Calculated properties

Task: estimate the DFT-LDA result for a PtSSe (Se-Pt-S from the bottom) on PtS$_2$ bilayer sliding from AbC AcB to AbC BaC stacking (stacking written from the bottom layer up, anion sites capitalized, lattice mismatch fully accommodated by strain) (remark: not checked against measurements).
Answer: ideal interlayer shear strength for sliding from AbC AcB stacking 858 MPa

Q: What does DFT-LDA give for a bilayer of MoSiGeN4 (N-Ge-N-Mo-N-Si-N from the bottom) on WSi2N4 sliding from AbBcBbA BaAcAaB to AbBcBbA CbBaBbC stacking (sites lettered from the bottom, anions in capitals, strained to a common lattice) (remark: not checked against measurements)?
A: The peak interlayer shear stress (out of AbBcBbA BaAcAaB stacking) is 1134 MPa.

Task: estimate the r2SCAN+rVV10 result for a parallel bilayer of GaSe sliding from AbbA BccB to AbbA CaaC stacking (at +2% biaxial strain, sites lettered from the bottom, anions in capitals) (remark: not checked against measurements; the shear stress is rough).
Answer: maximum interlayer shear stress 280 MPa